First-principles data

Formula & Space group & Case & Functional & Remark & Result & experimental value \\
\hline
cadmium gold phosphide (CdAuP) & P6$_{3}$/mmc & same cell size and shape as CaAuP & HSE06 & - & density of states N(E) averaged over approximately E$_{F}$ ± 0.2 eV 0.260 states/eV per atom & - \\
HfTiRu$_{3}$ intermetallic & P4mm & - & r²SCAN & - & density of states N(E) averaged over approximately E$_{F}$ ± 0.2 eV 1.039 states/eV per atom & - \\
Y$_{2}$CoMnCSi$_{2}$ & Cm & - & PBEsol & - & density of states N(E) averaged over approximately E$_{F}$ ± 0.2 eV 0.484 states/eV per atom & - \\
FeCo intermetallic & Pnma & same cell size and shape as TiCo & optB88-vdW & - & density of states N(E) averaged over approximately E$_{F}$ ± 0.2 eV 0.908 states/eV per atom; spin polarisation of the electronic states near the Fermi level -60.69 %; largest on-site spin moment 2.753 Bohr magnetons & unstrained Fe0.5Co0.5 (alloy): ordered moment = 2.9 μB (for Fe, neutron diffraction) \\
calcium ruthenium iron germanide (CaRuFeGe$_{2}$) & I$\bar{4}$m2 & - & MS-B86bl & - & density of states N(E) averaged over approximately E$_{F}$ ± 0.2 eV 0.388 states/eV per atom; spin polarisation of the electronic states near the Fermi level -16.42 %; largest on-site spin moment 2.358 Bohr magnetons & - \\
Ti$_{2}$In$_{3}$ intermetallic & Fdd2 & - & LDA & - & density of states N(E) averaged over approximately E$_{F}$ ± 0.2 eV 0.677 states/eV per atom & - \\
Ge$_{3}$Si$_{3}$C$_{2}$ & Pmm2 & -3.6% strain along the [001] axis, no transverse cell relaxation & WC & - & density of states N(E) averaged over approximately E$_{F}$ ± 0.2 eV 0.038 states/eV per atom & - \\
magnesium vanadium boride (MgV$_{2}$B$_{6}$) & P6/mmm & - & vdW-DF-cx & - & density of states N(E) averaged over approximately E$_{F}$ ± 0.2 eV 0.258 states/eV per atom & - \\
cobalt indium germanide (Co$_{2}$InGe) & Fm$\bar{3}$m & - & HSE06 & - & density of states N(E) averaged over approximately E$_{F}$ ± 0.2 eV 0.291 states/eV per atom; spin polarisation of the electronic states near the Fermi level -35.53 %; largest on-site spin moment 1.166 Bohr magnetons & - \\
MoPt$_{3}$ intermetallic & Pm$\bar{3}$m & +1.5% biaxial strain parallel to (001) & PBEsol+SOC & - & density of states N(E) averaged over approximately E$_{F}$ ± 0.2 eV 1.167 states/eV per atom; largest on-site spin moment 1.151 Bohr magnetons; largest single-atom μ$_{orb}$ (magnitude) 0.031 Bohr magnetons & - \\
α-WB & I41/amd & -0.5% biaxial strain in the (110) plane & MS1 & - & density of states N(E) averaged over approximately E$_{F}$ ± 0.2 eV 0.288 states/eV per atom & - \\
WMoP2As2 & Cm & - & PBEsol & - & density of states N(E) averaged over approximately E$_{F}$ ± 0.2 eV 0.177 states/eV per atom & - \\
Co$_{3}$Pt$_{2}$Cu intermetallic & C2/m & under biaxial strain of -2.25% in the (001) plane, other dimensions fixed & PBEsol & - & density of states N(E) averaged over approximately E$_{F}$ ± 0.2 eV 0.816 states/eV per atom; spin polarisation of the electronic states near the Fermi level -57.65 %; largest on-site spin moment 1.752 Bohr magnetons; total energy per atom referenced to zero strain 23.45 meV/atom; ⟨σ$_{∥}$⟩ (tension positive) -14.16 GPa & - \\
MgYPd intermetallic & P6$_{3}$/mmc & - & LDA (VWN) & - & density of states N(E) averaged over approximately E$_{F}$ ± 0.2 eV 0.740 states/eV per atom & - \\
Sc$_{4}$Sb$_{2}$AsP & P$\bar{3}$m1 & - & LDA & - & density of states N(E) averaged over approximately E$_{F}$ ± 0.2 eV 0.294 states/eV per atom & - \\
Mn$_{2}$W$_{7}$ intermetallic & P$\bar{3}$m1 & - & optPBE-vdW & - & density of states N(E) averaged over approximately E$_{F}$ ± 0.2 eV 1.004 states/eV per atom; spin polarisation of the electronic states near the Fermi level 53.36 %; largest on-site spin moment 1.492 Bohr magnetons & - \\
Ca$_{2}$LaPt$_{2}$PdGe$_{3}$ & Amm2 & same cell size and shape as Ca$_{2}$LaPt$_{2}$PdSn$_{3}$ & r²SCAN & - & density of states N(E) averaged over approximately E$_{F}$ ± 0.2 eV 0.495 states/eV per atom; G$_{H}$ 20.13 GPa; E$_{Hill}$ 27.96 GPa; Hill-averaged Poisson ratio -0.305; longitudinal wave speed c$_{L}$ in a polycrystal 2.075 km/s; transverse elastic wave velocity in the polycrystal 1.630 km/s & - \\
TiNi5 & Cmmm & -1.5% biaxial strain in the (001) plane & LDA & - & density of states N(E) averaged over approximately E$_{F}$ ± 0.2 eV 0.969 states/eV per atom & - \\
LiScTaCoCu$_{2}$Al$_{3}$ & Pm & - & TASK & - & density of states N(E) averaged over approximately E$_{F}$ ± 0.2 eV 0.591 states/eV per atom & - \\
silver bismuth selenide (Ag$_{3}$BiSe$_{4}$) & I$\bar{4}$2m & -1.2% biaxial strain parallel to (001) & MVS & - & density of states N(E) averaged over approximately E$_{F}$ ± 0.2 eV 0.440 states/eV per atom & - \\
TiZr$_{2}$Cu intermetallic & P4mm & - & PBEsol+SOC & - & density of states N(E) averaged over approximately E$_{F}$ ± 0.2 eV 0.829 states/eV per atom; average electron speed at the Fermi level 2.234 10⁵ m/s & - \\
HgSnS & Cmcm & at 0.5 GPa & HSE06 & - & density of states N(E) averaged over approximately E$_{F}$ ± 0.2 eV 0.077 states/eV per atom & - \\
Ni2RhAl4 & R-3m & - & HSE06 & - & density of states N(E) averaged over approximately E$_{F}$ ± 0.2 eV 0.175 states/eV per atom & - \\
CoPdNi4 & C2/m & +3% uniaxial strain along [100] & HSE06 & doubtful: the cells may be in different spin or electronic states, so their differences needn't come from the stated change & density of states N(E) averaged over approximately E$_{F}$ ± 0.2 eV 0.224 states/eV per atom; spin polarisation of the electronic states near the Fermi level -3.56 %; largest on-site spin moment 2.121 Bohr magnetons & - \\